DFT results

trigonal Mo2CrRuN4 (molybdenum chromium ruthenium nitride) (space group P-3m1) | hybrid DFT (HSE06) | DOS near EF (about ±0.4 eV): 0.406 states/eV per atom
tetragonal intermetallic RhAl3 (space group P4_2/mnm) | DFT (r2SCAN) | DOS near EF (about ±0.4 eV): 0.203 states/eV per atom
tetragonal HfTi5Nb2N8 (hafnium titanium niobium nitride) (space group I4/mmm), neutral nitrogen vacancy (VN) (next to 1 Hf, 2 Nb and 3 Ti), 32-atom simulation cell | N12 | DOS near EF (about ±0.4 eV): 0.478 states/eV per atom
trigonal intermetallic MgTa3Fe8 (space group P3m1), neutral tantalum vacancy (VTa) (next to 12 Fe and 4 Ta), 36-atom simulation cell | r²SCAN+rVV10 | DOS near EF (about ±0.4 eV): 0.671 states/eV per atom | degree of spin polarisation around EF: -4.04 % | total spin moment ms of the cell: 44.76 μB | max. atomic spin moment ms: 2.441 μB